Calculated properties

HSEsol gives ordered Rb0.5Li0.5AlSe2 (space group P31) a formation energy of -1.22 eV/atom. PBE gives manganese(II) titanate-I a formation energy of -2.40 eV/atom. Experimentally, it has a formation enthalpy of -1355.6 kJ/mol (298 K).